Simulation summary

Q: What does G0W0@ωB97X-D3(BJ)//ωB97X-D3(BJ) give for gaseous PCl2(OtBu) (name: (tert-butoxy)dichlorophosphine) (remark: not checked against measurements)?
A: The binding energy of occupied level 18 (counted from the highest, with levels of like energy grouped) is 20.8 eV, the binding energy of occupied level 19 (counted from the highest, with levels of like energy grouped) is 22.9 eV, the binding energy of occupied level 20 (counted from the highest, with levels of like energy grouped) is 24.8 eV, the binding energy of occupied level 21 (counted from the highest, with levels of like energy grouped) is 25.7 eV, the binding energy of occupied level 22 (counted from the highest, with levels of like energy grouped) is 26.2 eV and the binding energy of occupied level 23 (counted from the highest, with levels of like energy grouped) is 32.4 eV.